Q: What does DFT (r2SCAN) give for YIrP (space group I41md) (wavelength: 1240, thickness: 10)?
A: The chroma C* is 4, the share of sunlight that a flat surface absorbs is 48 %, the transmittance of daylight through a film 10 nm thick is 29 %, the width of the hyperbolic range of photon energy is 0.00 eV and the contrast of the reflectance between polarisations at 1240 nm is 0 points.